Simulation summary

Q: What does DFT-PBE give for KSbB2O6 (Cc)?
A: The magnetization M is 0.00 μB per atom.